[hybrid DFT (HSE06)] Pt7Cu (Fm-3m) (remark: without LO-TO splitting): highest Γ-point phonon frequency = 208 1/cm
[DFT (PBEsol)] Rb2TlInBr4 (P2/m) (remark: without LO-TO splitting): highest Γ-point phonon frequency = 92 1/cm
[r2SCAN+D4] AlBNP (#25), under biaxial strain of -1% in the (010) plane: atomic volume = 10.9 Å^3/atom
[rMGGAC] NbTl₂KSe₄ (#121) (remark: doubtful): electron effective mass = 1.10 m_e
[optB86b-vdW] ordered In₀.₆Ga₀.₄As₀.₈P₀.₂ (#8) (remark: doubtful: it includes the strain energy of another functional's geometry): enthalpy of mixing ΔH_mix from the Imm2 end members Ga₅As₄P and In₅As₄P = 16.89 meV atom⁻¹
[DFT (PBEsol)] In₃AgLa₂ (#156): density of states N(E) averaged over approximately E_F ± 0.2 eV = 0.269 states/eV per atom, Hill-averaged shear modulus G_H = 36.11 GPa, E_VRH = 90.51 GPa, C11 = 117.6 GPa, C12 = 53.93 GPa, C13 = 37.93 GPa
[hybrid DFT (HSE06)] Ba₃SrAsBiO (#44): theoretical energy gap = 1.03 eV
[hybrid DFT (HSE06)] ZnAuCsSe₂ (#67): theoretical energy gap = 2.73 eV
[rev-vdW-DF2] Al₃Ru₂ (#139): ΔH_f = -0.68 eV/atom
[DFT (r2SCAN)] Zr₄O (#221): ΔH_f = -1.20 eV/atom
[HISS] SnAgCuY₂ (#6): theoretical energy gap = 0.00 eV
[WC] BiMgO₃ (#148): reciprocal of the direction-averaged inverse hole effective mass = 1.674 m_e
[DFT (LDA)] Cu4TiTe4 (I-42m): theoretical smallest valence-to-conduction band gap at the same k-point = 1.174 eV
[r2SCAN+D3(BJ)] AuIn₄Sb₅ (#82): density of states N(E) averaged over approximately E_F ± 0.2 eV = 0.359 states/eV per atom
[PET-OMAD-S (machine-learned potential)] WC-type MoN (P-6m2) (remark: without LO-TO splitting): highest Γ-point phonon frequency = 483 1/cm
[DFT (PBEsol)] ordered AlP₀.₇₅As₀.₂₅ (#25): atomic volume = 21.0 Å^3/atom